Calculated properties

Within r2SCAN+rVV10, AlMe3 adsorbed on a free monolayer of WS2 (intact molecule, surface coverage 0.72 nm^-2) (remark: not checked against measurements; counts from the monomer, though the vapour can be largely dimers) is found to have an adsorption energy E_ads (negative = exothermic) of -0.53 eV.

Pt(MeCp)Me3 adsorbed on bare Rh(111) (coverage 1.01 per nm², intact) was studied in vdW-DF2 (remark: the same calculation in r2SCAN+rVV10 missed its lab check; partly dissociated, with a bond stretched by over 18%), where its adsorption energy E_ads (negative = exothermic) equals -0.76 eV.

Within HSE06-D3//r2SCAN+rVV10, SeEt2 adsorbed on α-cristobalite SiO2(101) with 4.9 single silanols per nm² (intact molecule, surface coverage 0.61 nm^-2) (remark: the same calculation in r2SCAN+rVV10 missed its lab check) is found to have an adsorption energy E_ads (negative = exothermic) of -0.82 eV.

Within optB88-vdW//rev-vdW-DF2, cyclo[CH(SiI3)CHCHCHCH]* on Si-terminated RhSi(011) (MnP structure, b < a < c) (remark: the same calculation in rev-vdW-DF2 missed its lab check) is found to have an E_ads (negative if bound) of -1.96 eV and a formation energy with HI(g), SiH4(g), CH4(g) and H2(g) as reference species of 1.75 eV.